Ba2Sr3SnS6 in C2 / LDA (remark: doubtful: it includes the strain energy of another functional's geometry) / energy relative to the composition-weighted average of Ba₅SnS₆ and Sr₅SnS₆ in their C2/m forms 12.91 meV/atom
Ba₃Sr₂SnS₆ in C2 / LDA (remark: doubtful: it includes the strain energy of another functional's geometry) / energy relative to the composition-weighted average of Ba₅SnS₆ and Sr₅SnS₆ in their C2/m forms 12.76 meV/atom